Within ωB97X-D3(BJ), gaseous IrOBr3⁺ (doublet, cation of: tribromooxoiridium) is found to have an iridium–oxygen distance of 1.661 Å, a shortest center-to-ligand Ir-Br distance of 2.292 Å, a longest center-to-ligand Ir–Br distance of 2.328 Å, a minimum Br-Ir-Br angle of 96 deg, a largest angle subtended at Ir by two Br atoms of 112 deg and a smallest ∠(Br–Ir–O) of 108 deg.
gaseous IrOBr3 (name: tribromooxoiridium) was studied in ωB97X-D3(BJ), where its iridium–oxygen distance equals 1.661 Å, its distance from central Ir to ligand Br equals 2.351 Å, its Br–Ir–Br interatomic angle equals 98 deg and its angle subtended at Ir by Br and O equals 119 deg.
the gas-phase protolysis Ir(acac)(CO)2 + HCOOH → Ir(HCOO)(CO)2 + Hacac (Hacac: acetylacetone (enol), acac: acetylacetonate) was studied in ωB97X-D3(BJ), where its new Ir–O bond length in the first product equals 2.12 Å, its first-product Mayer bond order for the newly created Ir–O bond equals 0.88, its first product's Hirshfeld charge on iridium equals 0.12 e, its d(H–O) of the new bond in the second product equals 1.01 Å and its MBO of the newly formed H–O bond in product 2 equals 0.86.
Within PBE0-D3(BJ), gaseous Ir(thd)(CO)2 (thd: 2,2,6,6-tetramethyl-3,5-heptanedionato) is found to have a coordination bond length Ir-O, central atom to ligand of 2.017 Å, a coordination bond length Ir-C, central atom to ligand of 1.832 Å, a central Ir atomic charge from intrinsic atomic orbitals of 0.55 e and a Bader charge of the central Ir atom of 0.85 e.